Calculated properties

Crystal & System & Method & Remark & Minimum log10 ratio of the uptake rate on W(110) to that on SiO2 at 150 °C & Minimum log10 ratio of the uptake rate on W(110) to that on SiO2 at 250 °C & Upper bound of log_10(r_W(110)/r_SiO2), r = uptake rate, at 150 °C & Upper bound of log_10(r_W(110)/r_SiO2), r = uptake rate, at 250 °C \\
\hline
bare W(110) vs. a-SiO2 (4.1 OH/nm²) & initial uptake of tricarbonyl(trimethylenemethane)ruthenium after the inhibitor (dimethylamino)trimethylsilane (100 Pa; a full layer wherever it stays), gas-phase precursor at a pressure of 10 Pa & transition-state theory on optB88-vdW//r2SCAN+rVV10 (no better than guessing on published processes) & r2SCAN+rVV10 missed its lab check on sticking probabilities; first steps on ideal surfaces, not a film's selectivity; one patch of a glass that a learned potential made; the limits are for a further step that takes 1 s or no time; the reference surface relaxed to a lower form; the slab has a lower form; this approach missed its lab check on selectivity; uptake on SiO2 is rough; uptake on W(110) is rough & 18.7 & 14.8 & 23.2 & 19.5 \\